At the r²SCAN level, V3ZnC [Cmcm, #63] shows a shear modulus of 92.2 GPa, a Young's modulus of 236 GPa, a Poisson ratio of 0.28, a density of 6.41 g/cm³, a hydrostatic bulk modulus of 180 GPa and a universal anisotropy index of 0.36. At the r²SCAN level, Hf2TiTaN [P4/mmm, #123] shows a shear modulus of 100 GPa, a Young's modulus of 254 GPa, a Poisson ratio of 0.26, a density of 12.1 g/cm³, a hydrostatic bulk modulus of 179 GPa and a universal anisotropy index of 0.24. At the r²SCAN level, La2Al2Ge3 [C2/m, #12] shows a shear modulus of 37.9 GPa, a Young's modulus of 96.5 GPa, a Poisson ratio of 0.27, a density of 5.46 g/cm³, a hydrostatic bulk modulus of 70.3 GPa and a universal anisotropy index of 0.65. According to r²SCAN, TiRh6Zn5 [Cmmm] has a shear modulus of 83.2 GPa, a Young's modulus of 219 GPa, a Poisson ratio of 0.32, a density of 10.2 g/cm³, a hydrostatic bulk modulus of 200 GPa and a universal anisotropy index of 0.43. At the r²SCAN level, Sc4Ni2RhGa [R-3m, #166] shows a shear modulus of 51.3 GPa, a Young's modulus of 134 GPa, a Poisson ratio of 0.30, a density of 5.84 g/cm³, a hydrostatic bulk modulus of 113 GPa and a universal anisotropy index of 0.15. According to r²SCAN, Tb2OsB6 [Pbam, #55] has a shear modulus of 197 GPa, a Young's modulus of 453 GPa, a Poisson ratio of 0.15, a density of 9.79 g/cm³, a hydrostatic bulk modulus of 216 GPa and a universal anisotropy index of 0.05. At the r²SCAN level, LuNi2B2C [I4/mmm] shows a shear modulus of 83.9 GPa, a Young's modulus of 221 GPa, a Poisson ratio of 0.32, a density of 8.67 g/cm³, a hydrostatic bulk modulus of 204 GPa and a universal anisotropy index of 0.70. At the r²SCAN level, SrBi(BO3)2 [C2/c, #15] shows a shear modulus of 34.6 GPa, a Young's modulus of 91.9 GPa, a Poisson ratio of 0.33, a density of 5.19 g/cm³, a hydrostatic bulk modulus of 84.5 GPa and a universal anisotropy index of 2.1. According to r2SCAN+rVV10, Cs8Au3Br4 [C2/m, #12] has a shear modulus of 4.4 GPa, a Young's modulus of 11.6 GPa, a Poisson ratio of 0.32, a density of 4.38 g/cm³, a hydrostatic bulk modulus of 10.8 GPa and a universal anisotropy index of 4.7. At the r²SCAN level, Ti5CrGa2 [P-4m2, #115] shows a shear modulus of 65.7 GPa, a Young's modulus of 165 GPa, a Poisson ratio of 0.26, a density of 5.64 g/cm³, a hydrostatic bulk modulus of 115 GPa and a universal anisotropy index of 0.09. According to r²SCAN, YbNi2Ge2 [I4/mmm] has a shear modulus of 47.1 GPa, a Young's modulus of 124 GPa, a Poisson ratio of 0.32, a density of 9.10 g/cm³, a hydrostatic bulk modulus of 112 GPa and a universal anisotropy index of 0.26. At the r2SCAN+rVV10 level, Cs2Bi2US6 [C2/m, #12] shows a shear modulus of 17.4 GPa, a Young's modulus of 44.8 GPa, a Poisson ratio of 0.29, a density of 5.23 g/cm³, a hydrostatic bulk modulus of 34.3 GPa and a universal anisotropy index of 1.0. According to r2SCAN+rVV10, HfS3 [P21/m] has a shear modulus of 28.4 GPa, a Young's modulus of 70.3 GPa, a Poisson ratio of 0.24, a density of 5.58 g/cm³, a hydrostatic bulk modulus of 39.3 GPa and a universal anisotropy index of 2.3. In experiments on HfS3 (P21/m), the density is 5.7 g/cm³. According to r²SCAN, Ho4FeGa12 [Im-3m, #229] has a shear modulus of 56.1 GPa, a Young's modulus of 138 GPa, a Poisson ratio of 0.23, a density of 8.39 g/cm³, a hydrostatic bulk modulus of 85.4 GPa and a universal anisotropy index of 0.00. According to r2SCAN+rVV10, CsLi2Cl3 [Pbcn, #60] has a shear modulus of 9.1 GPa, a Young's modulus of 23.9 GPa, a Poisson ratio of 0.31, a density of 2.78 g/cm³, a hydrostatic bulk modulus of 21.0 GPa and a universal anisotropy index of 1.1. At the r²SCAN level, HgTl [Pm-3m] shows a shear modulus of 1.2 GPa, a Young's modulus of 3.5 GPa, a Poisson ratio of 0.48, a density of 11.9 g/cm³, a hydrostatic bulk modulus of 31.1 GPa and a universal anisotropy index of 1.2. At the r²SCAN level, V6RuIr [Amm2] shows a shear modulus of 107 GPa, a Young's modulus of 280 GPa, a Poisson ratio of 0.31, a density of 9.40 g/cm³, a hydrostatic bulk modulus of 247 GPa and a universal anisotropy index of 0.37. At the r²SCAN level, TaVRhPt [Pmmm, #47] shows a shear modulus of 120 GPa, a Young's modulus of 309 GPa, a Poisson ratio of 0.28, a density of 14.7 g/cm³, a hydrostatic bulk modulus of 235 GPa and a universal anisotropy index of 0.89. According to r2SCAN+rVV10, C19H17N [P2_1, #4] has a shear modulus of 3.2 GPa, a Young's modulus of 8.7 GPa, a Poisson ratio of 0.36, a density of 1.27 g/cm³, a hydrostatic bulk modulus of 9.4 GPa and a universal anisotropy index of 3.5. At the r2SCAN+rVV10 level, C7H14ClNO6 [P-1, #2] shows a shear modulus of 5.6 GPa, a Young's modulus of 14.9 GPa, a Poisson ratio of 0.32, a density of 1.55 g/cm³, a hydrostatic bulk modulus of 12.4 GPa and a universal anisotropy index of 2.4. At the r²SCAN level, Sc2MnNi9 [P4/mmm, #123] shows a shear modulus of 85.2 GPa, a Young's modulus of 218 GPa, a Poisson ratio of 0.28, a density of 7.76 g/cm³, a hydrostatic bulk modulus of 167 GPa and a universal anisotropy index of 0.59. At the r²SCAN level, BaSrAgZn [Amm2, #38] shows a shear modulus of 8.1 GPa, a Young's modulus of 21.7 GPa, a Poisson ratio of 0.34, a density of 4.85 g/cm³, a hydrostatic bulk modulus of 22.0 GPa and a universal anisotropy index of 0.60. At the r²SCAN level, Sr3Al2Ge2 [Immm, #71] shows a shear modulus of 33.1 GPa, a Young's modulus of 79.4 GPa, a Poisson ratio of 0.20, a density of 3.87 g/cm³, a hydrostatic bulk modulus of 43.7 GPa and a universal anisotropy index of 0.17. According to r²SCAN, BaMg4In [Cmcm, #63] has a shear modulus of 18.3 GPa, a Young's modulus of 45.6 GPa, a Poisson ratio of 0.25, a density of 3.33 g/cm³, a hydrostatic bulk modulus of 29.7 GPa and a universal anisotropy index of 1.4. At the r²SCAN level, Rb2Rh(NO3)5·H2O [P-1, #2] shows a shear modulus of 7.9 GPa, a Young's modulus of 20.2 GPa, a Poisson ratio of 0.28, a density of 2.89 g/cm³, a hydrostatic bulk modulus of 14.8 GPa and a universal anisotropy index of 1.6. At the r²SCAN level, Ir3Ga [I4/mmm, #139] shows a shear modulus of 132 GPa, a Young's modulus of 345 GPa, a Poisson ratio of 0.31, a density of 19 g/cm³, a hydrostatic bulk modulus of 304 GPa and a universal anisotropy index of 0.37. At the r²SCAN level, Ta2Nb2C3 [C2/m, #12] shows a shear modulus of 157 GPa, a Young's modulus of 394 GPa, a Poisson ratio of 0.25, a density of 11.1 g/cm³, a hydrostatic bulk modulus of 266 GPa and a universal anisotropy index of 0.16. According to r²SCAN, La2MgAl [Fm-3m, #225] has a shear modulus of 26.1 GPa, a Young's modulus of 64.8 GPa, a Poisson ratio of 0.24, a density of 4.67 g/cm³, a hydrostatic bulk modulus of 41.8 GPa and a universal anisotropy index of 1.9. At the r²SCAN level, Sc4Zn3Si [R-3m, #166] shows a shear modulus of 49.3 GPa, a Young's modulus of 124 GPa, a Poisson ratio of 0.26, a density of 4.63 g/cm³, a hydrostatic bulk modulus of 86.1 GPa and a universal anisotropy index of 1.8. According to r²SCAN, HfTiMoCo [P4mm] has a shear modulus of 60.4 GPa, a Young's modulus of 161 GPa, a Poisson ratio of 0.33, a density of 10 g/cm³, a hydrostatic bulk modulus of 159 GPa and a universal anisotropy index of 0.21. At the r²SCAN level, BaY4Ag5 [P4/mmm, #123] shows a shear modulus of 23.6 GPa, a Young's modulus of 62.4 GPa, a Poisson ratio of 0.32, a density of 6.74 g/cm³, a hydrostatic bulk modulus of 58.8 GPa and a universal anisotropy index of 0.16. According to r²SCAN, spinel MgGa2O4 [Fd-3m] has a shear modulus of 85.3 GPa, a Young's modulus of 222 GPa, a Poisson ratio of 0.30, a density of 5.22 g/cm³, a hydrostatic bulk modulus of 186 GPa and a universal anisotropy index of 1.0. In experiments on it, the density is 5.298 g/cm³ (spinel, X-ray density) and the bulk modulus is 192 GPa (spinel, single crystal, 298 K, derived from measured elastic stiffnesses).